rev-vdW-DF2 run on bare Co(0001) substrate, ordered monolayer of the thiol C11H24OS (R-SH → RS* + ½ H2, R = 11-hydroxyundecyl), coverage 3.81 molecules nm⁻², 1 per surface cell (remark: not checked against measurements; uncertain by about 0.2 μB) finished: change in spin moment of the ferromagnetic slab upon adsorption = -0.6 μB per molecule